First-principles data

| compound | symmetry | functional | cell volume per atom [A^3/atom] |
|---|---|---|---|
| Ti2Sc2N3 | #12 | DFT-r2SCAN | 12.0 |